Ga3Cr4Hf (P4/mmm) by PET-OMat-S (machine-learned potential) => elastic stiffness c44 76.11 GPa, VRH Poisson's ratio 0.280, polycrystalline longitudinal sound velocity 4.772 km s⁻¹, transverse acoustic velocity vT in polycrystalline form 2.640 km s⁻¹, elastic-constant Debye temperature TD 355.9 K
BiAu2Se (R-3m) by PET-OMAD-S (machine-learned potential) => elastic stiffness c44 41.94 GPa, VRH Poisson's ratio 0.404, polycrystalline longitudinal sound velocity 3.000 km s⁻¹, transverse acoustic velocity vT in polycrystalline form 1.203 km s⁻¹, elastic-constant Debye temperature TD 143.9 K
LaCu2NaAs2 (P-3m1) by PET-OMAD-S (machine-learned potential) => elastic stiffness c44 25.97 GPa, VRH Poisson's ratio 0.215, polycrystalline longitudinal sound velocity 3.935 km s⁻¹, transverse acoustic velocity vT in polycrystalline form 2.372 km s⁻¹, elastic-constant Debye temperature TD 287.2 K
Cr4Mg (I4/m) by PET-OMat-S (machine-learned potential) => elastic stiffness c44 26.68 GPa, VRH Poisson's ratio 0.365, polycrystalline longitudinal sound velocity 5.850 km s⁻¹, transverse acoustic velocity vT in polycrystalline form 2.698 km s⁻¹, elastic-constant Debye temperature TD 388.1 K
AgPd2Ge (P4/mmm) by MACE-MPA-0 (machine-learned potential) => elastic stiffness c44 48.51 GPa, VRH Poisson's ratio 0.392, polycrystalline longitudinal sound velocity 3.973 km s⁻¹, transverse acoustic velocity vT in polycrystalline form 1.673 km s⁻¹, elastic-constant Debye temperature TD 223.9 K
Mo5W4Al (P4/mmm) by MACE-MPA-0 (machine-learned potential) => elastic stiffness c44 101.9 GPa, VRH Poisson's ratio 0.318, polycrystalline longitudinal sound velocity 5.670 km s⁻¹, transverse acoustic velocity vT in polycrystalline form 2.928 km s⁻¹, elastic-constant Debye temperature TD 389.6 K
Ba2ScAgO4 (P4/mmm) by SevenNet-0 (machine-learned potential) => elastic stiffness c44 14.19 GPa, VRH Poisson's ratio 0.315, polycrystalline longitudinal sound velocity 4.640 km s⁻¹, transverse acoustic velocity vT in polycrystalline form 2.411 km s⁻¹, elastic-constant Debye temperature TD 303.4 K
SnZr3HfO10 (R3m) by SevenNet-0 (machine-learned potential) => elastic stiffness c44 138.3 GPa, VRH Poisson's ratio 0.323, polycrystalline longitudinal sound velocity 6.934 km s⁻¹, transverse acoustic velocity vT in polycrystalline form 3.548 km s⁻¹, elastic-constant Debye temperature TD 526.7 K
AgCu2VSe4 (P-42m) by MACE-MPA-0 (machine-learned potential) => elastic stiffness c44 8.06 GPa, VRH Poisson's ratio 0.282, polycrystalline longitudinal sound velocity 2.880 km s⁻¹, transverse acoustic velocity vT in polycrystalline form 1.588 km s⁻¹, elastic-constant Debye temperature TD 179.9 K
RuTa2Si2 (P4/mbm) by GGA-PBEsol => elastic stiffness c44 132.4 GPa, VRH Poisson's ratio 0.261, polycrystalline longitudinal sound velocity 5.941 km s⁻¹, transverse acoustic velocity vT in polycrystalline form 3.378 km s⁻¹, elastic-constant Debye temperature TD 454.8 K
TiMn2NiO6 (R3) by GGA-PBEsol => elastic stiffness c44 56.63 GPa, largest local spin magnetic moment μ_spin 3.649 μ_B, VRH Poisson's ratio 0.349, polycrystalline longitudinal sound velocity 7.369 km s⁻¹, transverse acoustic velocity vT in polycrystalline form 3.549 km s⁻¹, elastic-constant Debye temperature TD 555.7 K
SnMg4S2Se3 (R-3m) by PET-OMat-S (machine-learned potential) => elastic stiffness c44 39.17 GPa, VRH Poisson's ratio 0.257, polycrystalline longitudinal sound velocity 5.184 km s⁻¹, transverse acoustic velocity vT in polycrystalline form 2.967 km s⁻¹, elastic-constant Debye temperature TD 355.4 K
HgBe6Te7 (I-4m2) by MACE-MPA-0 (machine-learned potential) => elastic stiffness c44 39.71 GPa, VRH Poisson's ratio 0.280, polycrystalline longitudinal sound velocity 4.297 km s⁻¹, transverse acoustic velocity vT in polycrystalline form 2.375 km s⁻¹, elastic-constant Debye temperature TD 270.4 K
PdCaBN (P4/nmm) by SevenNet-l3i5 (machine-learned potential) => elastic stiffness c44 39.34 GPa, VRH Poisson's ratio 0.329, polycrystalline longitudinal sound velocity 5.512 km s⁻¹, transverse acoustic velocity vT in polycrystalline form 2.782 km s⁻¹, elastic-constant Debye temperature TD 387.1 K
Be3CdS3Te (R3m) by PET-OMat-S (machine-learned potential) => elastic stiffness c44 31.15 GPa, VRH Poisson's ratio 0.276, polycrystalline longitudinal sound velocity 5.361 km s⁻¹, transverse acoustic velocity vT in polycrystalline form 2.982 km s⁻¹, elastic-constant Debye temperature TD 369.6 K
Ga2AlIn3As3Sb3 (P31m) by PET-MAD-S 1.6 (machine-learned potential) => elastic stiffness c44 22.28 GPa, VRH Poisson's ratio 0.277, calculated Vickers hardness (empirical relation) 4.134 GPa, polycrystalline longitudinal sound velocity 4.093 km s⁻¹, transverse acoustic velocity vT in polycrystalline form 2.273 km s⁻¹, elastic-constant Debye temperature TD 246.1 K
Pb2In (I4/mmm) by MACE-MPA-0 (machine-learned potential) => elastic stiffness c44 10.73 GPa, VRH Poisson's ratio 0.398, polycrystalline longitudinal sound velocity 2.194 km s⁻¹, transverse acoustic velocity vT in polycrystalline form 0.903 km s⁻¹, elastic-constant Debye temperature TD 97.66 K
ordered In0.8Al0.2P (I-4m2) by PET-OMat-S (machine-learned potential) => elastic stiffness c44 45.10 GPa, VRH Poisson's ratio 0.270, calculated Vickers hardness (empirical relation) 5.132 GPa, polycrystalline longitudinal sound velocity 5.051 km s⁻¹, transverse acoustic velocity vT in polycrystalline form 2.835 km s⁻¹, elastic-constant Debye temperature TD 320.5 K
Ga7N3As4 (R3m) by MACE-MPA-0 (machine-learned potential) => elastic stiffness c44 32.41 GPa, VRH Poisson's ratio 0.327, calculated Vickers hardness (empirical relation) 4.718 GPa, polycrystalline longitudinal sound velocity 4.743 km s⁻¹, transverse acoustic velocity vT in polycrystalline form 2.407 km s⁻¹, elastic-constant Debye temperature TD 305.1 K
Hg2Cd2Se3Te (P3m1) by PET-MAD-S 1.6 (machine-learned potential) => elastic stiffness c44 9.09 GPa, VRH Poisson's ratio 0.372, polycrystalline longitudinal sound velocity 3.014 km s⁻¹, transverse acoustic velocity vT in polycrystalline form 1.363 km s⁻¹, elastic-constant Debye temperature TD 145.9 K
Co6TiSi4 (P-6m2) by PET-OMat-S (machine-learned potential) => elastic stiffness c44 124.0 GPa, VRH Poisson's ratio 0.284, polycrystalline longitudinal sound velocity 7.183 km s⁻¹, transverse acoustic velocity vT in polycrystalline form 3.944 km s⁻¹, elastic-constant Debye temperature TD 577.0 K
LiLuNiSi (F-43m) by GGA-PBEsol => elastic stiffness c44 66.41 GPa, VRH Poisson's ratio 0.262, polycrystalline longitudinal sound velocity 4.954 km s⁻¹, transverse acoustic velocity vT in polycrystalline form 2.813 km s⁻¹, elastic-constant Debye temperature TD 387.4 K
Al3Ir2RuSc3 (P-62m) by PET-OMAD-S (machine-learned potential) => elastic stiffness c44 58.75 GPa, VRH Poisson's ratio 0.360, polycrystalline longitudinal sound velocity 4.874 km s⁻¹, transverse acoustic velocity vT in polycrystalline form 2.281 km s⁻¹, elastic-constant Debye temperature TD 301.6 K
SrPbSTe (R3m) by PET-MAD-S 1.6+D3(BJ) (machine-learned potential) => elastic stiffness c44 36.97 GPa, VRH Poisson's ratio 0.259, polycrystalline longitudinal sound velocity 3.587 km s⁻¹, transverse acoustic velocity vT in polycrystalline form 2.046 km s⁻¹, elastic-constant Debye temperature TD 215.8 K